Calculated properties

With rev-vdW-DF2, we obtain for MoCl<sub>4</sub>(ads) on Cl-precovered Mo(110) with an Cl areal density of 8.0 × 10^14 cm⁻² (surface cell area 1.12 nm²) (remark: the layer rearranges into a higher form than its reference, and a lower one may exist; an adsorbed state may be short-lived) a shortest Mo(adsorbate)–Mo(surface) bond length of 2.49 Å, a minimum adsorbate–surface Cl–Mo distance of 2.48 Å and a longest Mo-Cl bond length in the adsorbate of 2.41 Å.